Computed values

[HSE06 hybrid DFT] Ba4TeSI2 (P2/m, monoclinic): energy of formation = -1.87 eV per atom
[r2SCAN meta-GGA] Hf3B4 (Immm, orthorhombic): energy of formation = -0.91 eV per atom